According to PET-OMat-S (machine-learned potential), Sc2Ni6B (Fm-3m) (remark: doubtful: the cell is unstable against strain in DFT) has a bulk modulus of 162 GPa. According to PET-OMat-S (machine-learned potential), BaSr3Bi2S (I4mm) has a bulk modulus of 30 GPa. According to SevenNet-l3i5 (machine-learned potential), Fe8Pt4NiPd (Amm2) has a bulk modulus of 236 GPa. At the MACE-MPA-0 (machine-learned potential) level, Cu3AuAg6 (C2) shows a bulk modulus of 96 GPa. As measured, H4NI (8-coordinate, Pm-3m) has a bulk modulus of 18.8 GPa (8-coordinate polymorph). At the HSE06+D3 level, γ-H4NI shows a bulk modulus of 12 GPa. At the PBEsol level, Mg3WN3 (Cmcm) shows a bulk modulus of 142 GPa. At the r2SCAN level, TiAu3Zn3 (R-3) (remark: doubtful) shows a bulk modulus of 119 GPa. At the PET-OMat-S (machine-learned potential) level, ordered Ga0.625Al0.375As0.5Sb0.5 (Cm) shows a bulk modulus of 53 GPa. According to PBEsol, BaRhIrSn2 (I-4m2) has a bulk modulus of 78 GPa. According to PBEsol, ordered In0.25Ga0.75Se (Pm-3m) has a bulk modulus of 64 GPa. At the r2SCAN level, Sc2CoAs (Amm2) shows a bulk modulus of 111 GPa. At the PBEsol level, Al2InAs3 (Cmc21) shows a bulk modulus of 67 GPa.